Simulation summary

One impact of a neutral 50 eV Ar atom on H-passivated 2×1 Si(100) surface with each dimer atom capped by a single H (incident at 55° from the normal, on a line that passes 1.07 Å from H 1.4 Å above the top and 1.85 Å from Si at the top, slab at 0 K, depths below the host's highest atom, negative above it) was studied in r2SCAN molecular dynamics (remark: one trajectory, not a mean), where its potential energy gained by the system at time 27.7 fs equals 8.69 eV, its potential energy gained by the system at time 32.4 fs equals 12.47 eV, its potential energy gained by the system at time 41 fs equals 20.52 eV, its potential energy gained by the system at time 53.2 fs equals 11.26 eV, its potential energy gained by the system at time 96.1 fs equals 23.11 eV and its potential energy gained by the system at time 134.6 fs equals 28.86 eV.